Computed values

rev-vdW-DF2 predicts that the band of the rock of CH3 bonded to N (mixed with the antisymmetric N-C stretch of CH3 bonded to N; the 3rd highest in wavenumber of 3 such; one mode per cell) at the reacting site after the step O-SiMe3* + Sn(NMe2)4 → O-Sn(NMe2)3* + SiMe3(NMe2) (earlier: SiMe3(NMe2) binds at O-H and loses NMe2 as HNMe2) on OH-terminated α-cristobalite SiO2(101) with 4.9 single Si-OH groups per nm² (1.6 nm² cell) (remark: such values missed their lab check in r2SCAN+rVV10; the product may have lower forms) has a harmonic wavenumber of 1029 cm-1.
r²SCAN+rVV10 predicts that the band of the symmetric Si-O stretch of O bonded to C and Si (mixed with the skeletal bend at Si bonded to C and three O; the higher in wavenumber of 2 such; one mode per cell) at the reacting site after the step O-H* + SiPh(OMe)3 → O-SiPh(OMe)2* + MeOH on hydroxylated α-Al2O3(0001) surface with 15.3 bridging OH groups per nm² (1.4 nm² cell) (remark: such values missed their lab check in r2SCAN+rVV10; the product may have lower forms) has a harmonic wavenumber of 742 cm-1 and a harmonic wavenumber with D in place of H of 710 cm-1.
r2SCAN predicts that B on Ga's site next to interstitial Be in wurtzite GaN (P63mc) (charge 0, C1 but nearly Cs symmetry, local vibrational mode: the 11th highest of 13, in a phonon gap) (remark: its lab check passed, but had no case like this) has a harmonic wavenumber of 411 cm-1 and a harmonic wavenumber (¹⁰B in place of ¹¹B at the defect's B) of 413 cm-1.
rev-vdW-DF2 gives the band of the C-H stretch of CH3 bonded to two Si (the 2nd highest in wavenumber of 3 such; one mode per cell) at the reacting site after the step SiMe3(NMe2) → SiMe3* + NMe2* on bare (0001) surface of β-Si3N4 (1.5 nm² cell) (remark: such values missed their lab check in r2SCAN+rVV10; the product may have lower forms) a harmonic wavenumber of 2923 cm-1.